First-principles data

compound; system; functional; remark; migration barrier of the pair of substitutional W and a vacancy on Ru sites (along [2-1-10]) [eV]; migration barrier of the pair of substitutional W and a vacancy on Ru sites (along [01-10]) [eV]
W diffusion along the coincidence interface of Ru(0001) with two sheets of graphene; matched at 13:16 surface cells, rotated by 13.9°, graphene strained by -1% and -1%; RPBE+D4; "the same calculation in r2SCAN missed its lab check; an idealized interface; its electronic state is unsure; its dispersion energy is unsure"; 2.76; 2.76